ZrVRu2 (Fm-3m) | r2SCAN | magnetic moment per atom 0.0 μB/atom
Cs2HgFeBr6 (I4/mmm) | r²SCAN+U+rVV10 | magnetic moment per atom 0.4 μB/atom
Rb3Ac2NpSe6 (#12) | r²SCAN+rVV10 | magnetic moment per atom 0.3 μB/atom
Na3LiBi2O6 (#12) | r2SCAN | magnetic moment per atom 0.0 μB/atom